Crystal & Symmetry & Method & Result \\
\hline
Li2PbPuCl8 & P-1 & r2SCAN+rVV10 & magnetic moment per atom 0.33 μB/atom \\
ZrFeSi2 & Pnma, orthorhombic & r2SCAN & EFG Vzz (Zr) -6.35 ×10²¹ V/m²; electric field gradient asymmetry η at the zirconium nucleus 0.14; magnitude of the Zr quadrupole coupling constant 27.0 MHz; highest Zr NQR frequency 8.07 MHz; EFG Vzz (Fe) 2.71 ×10²¹ V/m²; electric field gradient asymmetry η at the iron nucleus 0.82 \\